Computed values

Compound  Space group  Theory  Formation energy [eV/atom]
Mg2Ga4Ge (magnesium gallium germanide)  I4/mmm  r2SCAN+rVV10  -0.1
Fe64InSi63 (iron indium silicide)  Pm-3m  r2SCAN meta-GGA  -0.2